Computed values

At the ωB97M-V//ωB97X-D3(BJ) level, gaseous IrCp(CO)(N2) (name: carbonyl(cyclopentadienyl)(dinitrogen)iridium) shows a weight of Ir-centered 5d orbitals in the fragmented anion's excess-electron orbital of 54 %, a weight of C-centered 2p orbitals in the fragmented anion's excess-electron orbital of 36 %, a weight of O-centered 2p orbitals in the fragmented anion's excess-electron orbital of 7 % and an excess-electron orbital RMS radius, dissociated anion of 1.9 Å.

According to ωB97M-V//ωB97X-D3(BJ), gaseous IrCp(CO)(SMe2) (name: carbonyl(cyclopentadienyl)(dimethyl sulfide)iridium) (remark: the ion is at best metastable) has a weight of Ir-centered 5d orbitals in the fragmented anion's excess-electron orbital of 52 %, a weight of C-centered 2p orbitals in the fragmented anion's excess-electron orbital of 37 %, a weight of O-centered 2p orbitals in the fragmented anion's excess-electron orbital of 7 % and an excess-electron orbital RMS radius, dissociated anion of 1.9 Å.